Simulation summary

Task: estimate the rev-vdW-DF2 result for the reaction of adsorbed Ta(CH₃CH(CH₂)CH₃)I4 with adsorbed H to give adsorbed TaI₄ and CH₃CH(CH₃)CH₃ on Al-terminated Al₃Ta(110).
Answer: Ta–C distance in the transition state, breaking bond 2.44 Å, transition-state C–H distance for the bond being formed 1.50 Å, transition-state imaginary-mode wavenumber with immobile slab atoms, sign dropped 752 cm^-1, net atomic Bader charges summed over the adsorbate in the transition state -1.59 e and ZPE correction to E_a,fwd 0.04 eV

Task: estimate the r²SCAN-D4//ωB97X-D3(BJ) result for the gas-phase dissociative electron attachment e⁻ + (SiMe2O)3 → C5H15O3Si3 (SMILES C[Si]1O[Si](C)(C)O[Si](C)(C)O1) + CH3⁻ (parent molecule: hexamethylcyclotrisiloxane) (remark: not checked against measurements).
Answer: thermodynamic threshold energy at 0 K 3.90 eV

Task: estimate the ωB97X-D3(BJ) result for gaseous SF2Br⁻ (singlet, anion of: bromodifluorosulfur).
Answer: E_ZPE 0.138 eV

Q: What does r²SCAN+rVV10 give for TiO₂ in the rutile structure with La on 2 of the Ti sites and F on 2 of the O sites in 8 formula units (most favorable arrangement found, P1 symmetry, no external stress) (remark: not checked against measurements; the rutile cell is partly reconstructed)?
A: The ECoN(La) is 5.7, the largest lanthanum shift from the ideal position is 0.87 Å, the largest oxygen shift from the ideal position is 0.74 Å and the largest fluorine shift from the ideal position is 0.42 Å.

Task: estimate the HSE06-D3//r²SCAN+rVV10 result for HNEt2 adsorbed on hydroxylated anatase TiO2(001), with 4.7 terminal OH per nm² (associative (non-dissociative) adsorption at 0.78 nm⁻²) (remark: not checked against measurements; the real surface's reconstruction is left out; at best metastable, as a reacted form is lower in r2SCAN+rVV10).
Answer: ΔE_ads (negative means binding) -1.19 eV

Task: estimate the r²SCAN+rVV10//rev-vdW-DF2 result for the surface reaction Al(C₂H₅)₃Cl_ads → Al(C₂H₅)₂Cl_ads + C₂H₅_ads on Al₃Ti(110), Al termination (remark: this method puts whole depositions too far uphill).
Answer: energy of reaction with all species adsorbed separately -0.32 eV

Q: What does HSE06 on r²SCAN geometries give for a Ga atom (bonded to 5 O; 2.79 Å from the defect) at an O vacancy holding one H (charge -1; as H on metal; the missing O was bonded to 1 Ga and 3 Zn; nearest metals Zn at 1.7 Å, Zn at 1.8 Å, Zn at 2.3 Å, Ga at 2.8 Å and In at 3.5 Å) in amorphous In-Ga-Zn oxide (In:Ga:Zn = 1:2:1) (remark: such values missed their lab check; a learned potential made the glass; metals trap two of the electrons, and in HSE06 such forms are almost never as stable as charge +1)?
A: The ⁷¹Ga C_Q is -25.7 MHz.

Task: estimate the LAK on r²SCAN geometries result for an O atom (bonded to 2 In and 1 Ga; to 3 In and 1 Ga without the defect; 2.74 Å from the defect) at an O vacancy holding two H (charge +2; as one H on metal and a hydroxyl; the missing O was bonded to 2 In and 2 Ga; nearest metals Ga at 2.0 Å, In at 2.2 Å, Ga at 2.2 Å, In at 2.7 Å and Ga at 3.4 Å) in a-InGaO (In:Ga = 3:1) (remark: such values missed their lab check; a learned potential made the glass).
Answer: oxygen-17 quadrupolar coupling C_Q -4.42 MHz